First-principles data

At the HSE06 level, B2NAs (P-4m2) shows a computed smallest direct gap of 0.675 eV. According to LDA, zinc(II) sulfide (P6_3mc) (at a pressure of 5 GPa) has a computed smallest direct gap of 2.121 eV. Experimentally, ZnS (sphalerite, F-43m) at ambient pressure has a band gap of 3.6 eV (at Γ). According to HSE06, InAl3AsSb3 (R3m) (on the lattice of InAl3PSb3) has a computed smallest direct gap of 1.164 eV. According to HISS, LaIn2BiTe4 (P2/m) (+1.2% equibiaxial strain in (001)) (remark: doubtful: the gap is so narrow that the bands may be crossed or inverted) has a computed smallest direct gap of 0.993 eV. According to B3LYP, Zn3SSe2 (I-4m2) has a computed smallest direct gap of 2.927 eV. According to LDA+U, Pb2Ti3O8 (C2/m) (+1% equibiaxial strain in (010)) has a computed smallest direct gap of 2.350 eV. According to r2SCAN+SOC, Cu6SnWSe4S4 (Imm2) (+2.4% equibiaxial strain in (010)) has a computed smallest direct gap of 0.420 eV. According to PBEsol, BeZn3Se4 (Pm) has a computed smallest direct gap of 1.751 eV.